Simulation summary

baddeleyite-type hafnium oxide, carbon-titanium pair (C$_{\mathrm{O}}$–Ti$_{\mathrm{Hf}}$), charge -2, on the O site with 4 Hf at 2.14 to 2.25 Å, atom: Ti with 1 C at 1.91 Å and 6 O at 2.00 to 2.44 Å, part of the defect
functional: PBEsol ΔSCF on r2SCAN geometries
remark: such values missed their lab check, which had only other elements
Ti 2p core-level shift with respect to Ti_Hf in the 0 charge state: -2.24 eV

tetragonal strontium titanate, osmium substituting for titanium, charge +4, atom: Ti with 6 O at 1.92 to 2.01 Å, 5.5 Å from the defect
functional: r2SCAN ΔSCF
remark: such values missed their lab check, which had only other elements
change in titanium 2p binding energy from its perfect-crystal value: 0.13 eV
initial-state Ti 2p binding-energy shift with respect to the pristine crystal: 0.10 eV
screening contribution to the Ti 2p binding-energy shift with respect to the pristine crystal: 0.03 eV